Computed values

According to LDA, AlGa5PAs2Sb3 (Pm, monoclinic) has an energy relative to the composition-weighted average of Ga6PAs2Sb3 and Al6PAs2Sb3 in their Pm forms of 8.274 meV/atom.